Crystal & Space group & Case & Theory & Distance between the Ta-N neighbours that the load stretches most (at 14% shear strain) [Å] & Distance between the Ta-N neighbours that the load stretches most (at 15.8% shear strain) [Å] & Distance between the Ta-N neighbours that the load stretches most (at 17.5% shear strain) [Å] & Distance between the Ta-N neighbours that the load stretches most (at 21% shear strain) [Å] \\
\hline
tantalum nitride & P$\bar{6}$m2 & WC structure, sheared on (0001) along [1$\bar{1}$00] with a constant superimposed hydrostatic tensile stress of 2 GPa, otherwise relaxed, stress and strain measured from the prestressed state & DFT-r2SCAN & 2.478 & 2.537 & 2.600 & 2.725 \\